Within DFT-HSE06, monoclinic Pb2CdZnSe4 in Pm is found to have a cell volume per atom of 32.1 Å³ per atom.

Within MACE-MPA-0+D3(BJ) (machine-learned potential), orthorhombic Cd3ZnS3Se in Amm2 (remark: without LO-TO splitting) is found to have a top zone-centre optical mode of 297 cm^-1.

monoclinic La3Hg2Sn4 in C2/m was studied in DFT-PBEsol, where its cell volume per atom equals 28.2 Å³ per atom.

Within DFT-r2SCAN, hexagonal V2CS in P63/mmc is found to have a density of states within about 0.2 eV of the Fermi energy of 0.648 states/eV per atom, a Hill-averaged shear modulus GH of 113.2 GPa, a VRH-averaged elastic modulus E of 286.4 GPa, a single-crystal elastic constant C11 of 330.8 GPa, a single-crystal elastic constant C12 of 102.7 GPa and a single-crystal elastic constant C13 of 156.9 GPa.

cubic BeO2 in Pa-3 was studied in DFT (LDA), where its calculated minimum vertical band gap equals 4.456 eV.

Within SevenNet-0+D3(BJ) (machine-learned potential), In3Ga4P3Sb4 in R3m (at 6 GPa) is found to have a cell volume per atom of 24.6 Å³ per atom.

Within DFT-r2SCAN, Lu2ScAlO6 in C2/m (-1.5% uniaxial strain along [010]) is found to have a cell volume per atom of 11.0 Å³ per atom.

Within DFT-r2SCAN, orthorhombic Mg10SeSTe8 in C222 is found to have an electron band mass of 0.26 m0.

NbZrN2 in P-6m2 (on the lattice of HfZrN2) was studied in MS-PBEl, where its density of states within about 0.2 eV of the Fermi energy equals 0.485 states/eV per atom.

Within DFT-r2SCAN, wurtzite MgTe (+5.4% shear strain between [1-100] and [11-20]) is found to have a calculated minimum vertical band gap of 3.018 eV. As measured, unstrained MgTe (β, wurtzite, P63mc) has a band gap of 3.49 eV (direct).

Within DFT-PBEsol, hexagonal TiFe6Ge4Si2 in P6/mmm (+1.5% uniaxial strain along [1-100]) (remark: doubtful) is found to have a net magnetization of 0.00 μB per atom.

Within DFT (LDA), orthorhombic Cs3RbIr2Cl2Br10 in Pmm2 is found to have a density of states within about 0.4 eV of the Fermi energy of 0.861 states/eV per atom.